{"formula": "low-density amorphous InGaZnO₄ (5.53 g/cm³)", "case": "Ga atom (bonded to 3 O and 1 H; to 4 O without the defect; 1.70 Å from the defect) at an O vacancy holding one H (charge -1; as H on metal; the missing O was bonded to 1 Ga and 2 Zn; nearest metals Zn at 1.8 Å, Zn at 2.5 Å, Ga at 2.7 Å, Zn at 3.4 Å and Ga at 3.8 Å)", "xc": "LAK on r2SCAN geometries", "remark": "such values missed their lab check; a learned potential made the glass; metals trap two of the electrons, and in HSE06 such forms are almost never as stable as charge +1", "⁷¹Ga NMR quadrupolar coupling parameter C_Q [MHz]": 19.5}